Task: estimate the r2SCAN result for Cu2Pt8Cr (C2/m).
Answer: electrons per atom (filled shells, Cr 3d) 4.9, band centre from the Fermi level (filled shells, Cr 3d) -2.14 eV, electrons per atom (filled shells, Pt 5d) 9.0, band centre from the Fermi level (filled shells, Pt 5d) -3.47 eV, electrons per atom (filled shells, Cu 3d) 9.7 and band centre from the Fermi level (filled shells, Cu 3d) -2.35 eV

Q: What does r2SCAN give for Sc8C3O4N (R-3m)?
A: The states at the Fermi level per eV per atom of its element (Sc 3d) is 0.22, the states at the Fermi level per eV per atom of its element (C 2p) is 0.040, the states at the Fermi level per eV per atom of its element (O 2p) is 0.022 and the states at the Fermi level per eV per atom of its element (N 2p) is 0.021.

Q: What does r2SCAN give for Ra2CmRuO6 (Fm-3m)?
A: The sizes of spin moments (with spin-orbit coupling, Cm) is 6.01 μB, the sizes of spin moments (with spin-orbit coupling, Ru) is 1.51 μB and the net spin moment (with spin-orbit coupling) is 3.83 μB per formula unit.

Task: estimate the r2SCAN result for NiZrP2 (Pnma).
Answer: mean Bader charge (Zr) 1.73 e, mean Bader charge (Ni) 0.02 e and mean Bader charge (P) -0.88 e